Calculated properties

Task: estimate the hybrid DFT (HSE06) result for monoclinic LaBrI2 (P21/m, monoclinic).
Answer: computed direct band gap 3.456 eV